Computed values

DD-r2SCANH run on Cs2LiAlCl6 in Fm-3m, cubic, +2.25% (111) biaxial strain finished: calculated band gap = 7.27 eV
HSE06 run on Pb2CuS3 in Immm, orthorhombic finished: Debye temperature ΘD from the average sound velocity = 223.8 K
HSE06 run on In4GaP5 in I-4, tetragonal, uniaxial strain ε = -1.5% along [100] finished: calculated minimum direct band gap = 1.547 eV, strain energy per atom = 1.351 meV/atom, uniaxial stress σ (positive in tension) = -1.159 GPa [experiment: unstrained Ga0.2In0.8P (alloy, F-43m): band gap = 1.54 eV (single crystal, 300 K, direct, absorption)]
SevenNet-l3i5 (machine-learned potential) run on AgAuCu2Sn8 in I4/mmm, tetragonal finished: bulk modulus = 59 GPa
SevenNet-0 (machine-learned potential) run on LuNbO4 (lutetium niobate) in Cmcm, orthorhombic finished: Voigt–Reuss–Hill shear modulus = 31.20 GPa, polycrystalline Young's modulus (Hill) = 81.03 GPa, Poisson's ratio (Voigt–Reuss–Hill average) = 0.299, longitudinal sound speed in the polycrystalline material = 4.361 km/s, transverse wave speed cT in a polycrystalline solid = 2.337 km/s, Debye temperature ΘD from the average sound velocity = 307.8 K
PBEsol run on Na2PoI6 in I4/m, tetragonal finished: calculated minimum direct band gap = 1.966 eV
HSE06 run on NbAl2Mn3 in P4/mmm, tetragonal, in the unit cell of HfAl2Mn3 finished: softest optical mode frequency at q = 0 (negative if unstable) = 107.5 cm^-1
r2SCAN run on Li2In in Cmcm, orthorhombic finished: N(E) within ~0.2 eV of EF = 0.253 states/eV per atom, Drude ħω_p (rms average over x, y and z) = 5.423 eV, ρ × λ (directional average) = 15.74 10⁻¹⁶ Ω m²
LDA run on Ti2VSi2Ge in Cmmm (remark: doubtful: it includes the strain energy of another functional's geometry) finished: E_f = -0.49 eV per atom
RPA@r2SCAN run on MgScZr in P3m1, trigonal finished: E_f = 0.02 eV per atom
r2SCAN+D3(BJ)-ATM run on Sc2InAlGaN5 in Cm finished: hole effective mass mh* harmonically averaged over directions = 0.658 m_e
r2SCAN run on KIBr2 in R-3m (remark: doubtful: two programs disagree under PBEsol) finished: softest optical mode frequency at q = 0 (negative if unstable) = 22.25 cm^-1